Simulation summary

copper (#225), substitutional Fe on the Cu site at the (111) extrinsic stacking fault
functional: r²SCAN
remark: an electronic state is unsure
m_Fe at the fault-plane nearest site: 2.98 Bohr magnetons
local magnetic moment on Fe in the bulk-like region away from the fault: 2.96 Bohr magnetons

germanium (#227), Fe interstitial at the (111) ISF, defect charge of 0
functional: r2SCAN (VASP)
μ_Fe (lowest-energy fault site): 1.97 Bohr magnetons
local magnetic moment on Fe in the bulk-like region away from the fault: 2.24 Bohr magnetons

titanium disilicide (#70), Fe diffusion via vacancies, on the Ti sublattice, in a pair with one Ti vacancy, cell setting with a < b < c
functional: RPBE on r2SCAN geometries
local magnetic moment on Fe in the transition state: 0.0 Bohr magnetons

aluminium nitride (#186), iron replacing aluminum at the prismatic stacking fault on the (11-20) plane, R = 1/2[1-101], q = 0
functional: r²SCAN
m_Fe at the fault-plane nearest site: 3.87 Bohr magnetons
local magnetic moment on Fe in the bulk-like region away from the fault: 3.89 Bohr magnetons